Calculated properties

We ran rev-vdW-DF2//r2SCAN+rVV10 on the reaction SiCl3* → SiCl2* + Cl* (further dissociation; following Si2Cl6 → SiCl3* + SiCl3*; the grafted Si is bonded to one Si of the surface; SiCl3 = trichlorosilyl) on Si(100)-p(2×2) with tilted dimers and no adsorbates (1.18 nm² cell) (remark: not checked against measurements) and found that its reaction energy is -0.43 eV and its reaction energy (to the product, at the best site found) is -0.82 eV. When the reaction HCOOH* → HCO* + OH* on Ru(0001) precovered with 2.9 tmm per nm² (1.02 nm² cell, tmm: trimethylenemethane) is calculated with RPBE//rev-vdW-DF2 (remark: not checked against measurements; an adsorbed state may be short-lived), the reaction energy (each species adsorbed separately) is -0.14 eV. When the reaction Si3H8* → SiH3SiHSiH3* + H* on Si-terminated IrSi(011) (axes b < a < c) precovered with 5.1 F per nm² (1.57 nm² cell) is calculated with r2SCAN+rVV10//rev-vdW-DF2 (remark: not checked against measurements; an adsorbed state may be short-lived; it may split as it lands; a bond is so stretched that an adsorbate may be little more than its pieces), the reaction energy (each species adsorbed separately) is -2.51 eV. We ran r2SCAN on r2SCAN+rVV10 geometries on the reaction B-N + HBr → B-Br + H-N of one molecule with one B-N bond in amorphous sp²-bonded BN (at one 1.45 Å bond picked for a low transition state, with the attacked B bonded to 3 N, and the leaving N to 3 B at angles of 112° and 115° to the bond) (remark: the same calculation in r2SCAN+rVV10 missed its lab check on reaction energies; the glass is a bond-switching model; the molecule splits at another bond first; the attacked bond doesn't fully break) and found that its reaction energy (from the free gas and the empty glass, negative if favourable) is -0.55 eV. We ran RPBE//r2SCAN+rVV10 on the etch step *Zn + *SH + HF(g) + HF(g) → *Zn-F + HF(g) + H2S(g) (HF turning SH into H2S, with a second HF as the proton's relay) on zinc-blende ZnS(110), with one H2S for each top Zn, a third of them split into SH and H (1.22 nm² cell) (remark: not checked against measurements; other bonds change too; the reference surface relaxed to a lower form) and found that its reaction energy (from the separated reactants to the separated products) is 0.38 eV. When the reaction O-H* + O-P(NMe2)2* → (O)2P(NMe2)* + HNMe2 (later ligand exchange; following O-H* + P(NMe2)3 → O-P(NMe2)2* + HNMe2; the grafted P is bonded to one O of the surface) on OH-covered a-SiO2 with 4.1 OH sites per nm² (1.45 nm² cell) is calculated with HSE06-D3(BJ)//r2SCAN+rVV10 with a CCSD(T) cluster correction (remark: not checked against measurements; one patch of a glass that a learned potential made), the reaction energy (to the separated products) is 0.43 eV, the reaction energy (to the adsorbed products, before desorption) is -0.45 eV and the desorption energy of the gaseous product is 0.88 eV. When the reaction cyclo[CH(SiI3)CHCHCHCH]* → cyclo[CH(SiI2)CHCHCHCH]* + I* on Si-terminated Mo5Si3(110) is calculated with rev-vdW-DF2 (remark: not checked against measurements), the reaction energy (each species adsorbed separately) is -1.87 eV. We ran HSE06-D3(BJ)//r2SCAN+rVV10 on the reaction GeH4(g) + H* → GeH3* + H2(g) (exchange with a surface group; the molecule's Ge atom gives one of its own H atoms to the leaving group, and takes the surface's) at a surface Sn atom next to Ge on hydrogen-passivated germanium (001) surface with 2×1 periodicity (2.56 nm² cell) (remark: not checked against measurements; the path's product lies well above the lowest) and found that its reaction energy (from the separated reactants to the separated products) is 0.53 eV, its reaction energy (from the separated reactants to the adsorbed products, before desorption) is 0.46 eV and its desorption energy of the gaseous product is 0.07 eV. We ran RPBE//r2SCAN+rVV10 on the reaction N-Si(SiCl3)Cl2* + NH2 → N-Si(SiCl3)Cl(NH2)* + Cl (ligand's substitution by a radical; following N-H* + Si2Cl6 → N-Si(SiCl3)Cl2* + HCl; the grafted Si is bonded to one NH of the surface; SiCl3 = trichlorosilyl) on β-Si3N4(0001) with 6.0 NH2 and 6.0 NH per nm² (1.50 nm² cell) (remark: not checked against measurements; a state is metallic, and so sensitive to the k-mesh) and found that its reaction energy (from the separated reactants to the adsorbed products, before desorption) is -0.85 eV and its desorption energy of the gaseous product is 0.95 eV. When O atom transfer from adsorbed CH2C(O)CHCC to the Al-terminated NiAl(100) surface, leaving CH2CCHCC* is calculated with rev-vdW-DF2 (remark: not checked against measurements), the reaction energy (each species adsorbed separately) is -0.19 eV. When the reaction O-H* + O-HfCl3* → (O)2HfCl2* + HCl (later ligand exchange; following O-H* + HfCl4 → O-HfCl3* + HCl; the grafted Hf is bonded to one O and two OH of the surface) on hydroxylated α-Al2O3(0001) surface (15.3 bridging OH nm⁻²) (1.37 nm² cell) is calculated with rev-vdW-DF2//r2SCAN+rVV10 (remark: not checked against measurements), the reaction energy (to the separated products, at the best site found) is 1.46 eV. When the reaction MoI4* + H* → MoI3* + HI* on Mo/Si-terminated tetragonal MoSi2(110) is calculated with RPBE//rev-vdW-DF2 (remark: this method puts whole depositions too far uphill), the reaction energy (each species adsorbed separately) is 1.29 eV. We ran RPBE//rev-vdW-DF2 on the reaction HCOOH* → CHOH* + O* on Ir(111) precovered with 1.9 (Cp) per nm² (1.61 nm² cell) (remark: not checked against measurements; the layer has a lower arrangement that the search missed) and found that its reaction energy (each species adsorbed separately) is 0.41 eV. When the ligand transfer F* + SiCl(CH3)3 → Cl* + SiF(CH3)3, which hands Cl to a top Li atom (originally bonded to 5 F) on LiF(100) (1.18 nm² cell) is calculated with RPBE//r2SCAN+rVV10 (remark: not checked against measurements; the product has a lower form), the reaction energy (from the separated reactants to the separated products) is 1.17 eV and the desorption energy of the gaseous product is 0.06 eV. We ran RPBE//rev-vdW-DF2 on the reaction AlH(EtCp)* → Al(EtCp)* + H* on Al-terminated Ni2Al3(10-11) (remark: this method puts whole depositions too far uphill) and found that its reaction energy (each species adsorbed separately) is -0.32 eV. We ran RPBE//rev-vdW-DF2 on the reaction Hf(NH3)Br4* → Hf(NH2)Br4* + H* on Hf/N-terminated HfN(100) (remark: this method puts whole depositions too far uphill) and found that its reaction energy (each species adsorbed separately) is -0.65 eV. We ran r2SCAN+rVV10 on the reaction SnCl2(g) → SnCl2* (addition to dangling bonds; the Sn atom bridges the two sites) at the two atoms of one dimer (bare Ge and bare Ge) on Ge(001)-(2×1) with all other surface sites capped by H (2.56 nm² cell) (remark: not checked against measurements) and found that its reaction energy (from the separated reactants to the product) is -1.29 eV. When the reaction Be (adatom) + Ga (top layer) → Be (top layer) + Ga (adatom) (an adatom's exchange into the top layer) on clean (110) surface of GaP (1.25 nm² cell) is calculated with HSE06-D3(BJ)//r2SCAN+rVV10 (remark: not checked against measurements), the reaction energy is -1.36 eV. When BH3(ads) → BH2(ads) + H(ads) on the Rh(100) surface is calculated with RPBE//rev-vdW-DF2 (remark: not checked against measurements), the reaction energy (each species adsorbed separately) is -0.39 eV. When the reaction Al(N(CH3)2)2(iPr-amd)* → Al(N(CH3)2)2* + iPr-amd* on Al/Cu-terminated η2-CuAl(001) (axes b < c < a) (iPr-amd: N,N'-diisopropylacetamidinate) is calculated with RPBE//rev-vdW-DF2 (remark: this method puts whole depositions too far uphill), the reaction energy (each species adsorbed separately) is -0.59 eV. We ran rev-vdW-DF2 on r2SCAN+rVV10 geometries on the reaction Si-CH3 + H2S → Si-SH + CH4 of one molecule with one Si-CH3 bond in methylated silica glass (SiCOH) with equal numbers of methyl groups and Si atoms (simulation cell Si22C22O33H66) (at one 1.84 Å bond picked for a low transition state, with the attacked Si bonded to 3 O and 1 C, and the leaving C to 3 H and 1 Si at angles of 111°, 111° and 112° to the bond) (remark: the same calculation in r2SCAN+rVV10 missed its lab check on reaction energies; the glass is a bond-switching model) and found that its reaction energy (from the free gas and the empty glass, with the by-product removed to the gas, negative if favourable) is -0.65 eV. We ran RPBE//rev-vdW-DF2 on CN* → C* + N* on Pt(111) (remark: not checked against measurements) and found that its reaction energy (each species adsorbed separately) is 0.08 eV. When the reaction GeH4 → GeH3* + H* (dissociative adsorption) on bare Ta(110) (1.23 nm² cell) is calculated with rev-vdW-DF2//r2SCAN+rVV10 (remark: not checked against measurements; other bonds change too), the reaction energy (from the separated reactants to the product) is -4.16 eV. When the reaction CoH(PF3)4* → Co(PF3)4* + H* on Co(0001) is calculated with rev-vdW-DF2 (remark: this method puts whole depositions too far uphill), the reaction energy (each species adsorbed separately) is -0.72 eV.